With EAM (force field), we obtain for tetragonal Fe₆Co (space group #139) an elastic constant C44 of 120.5 GPa, a Poisson's ratio (Hill average) of 0.306, a longitudinal speed of sound in a polycrystal of 5.868 km/s, a transverse speed of sound in a polycrystal of 3.101 km/s and an elastic Debye temperature of 455.4 K. With SCAN, we obtain for orthorhombic ordered ZrSe₀.₅S₀.₅ (space group #74) (remark: doubtful: it includes the strain energy of another functional's geometry) an energy of mixing from ZrS and ZrSe in the P4/nmm structure of 23.97 meV/atom.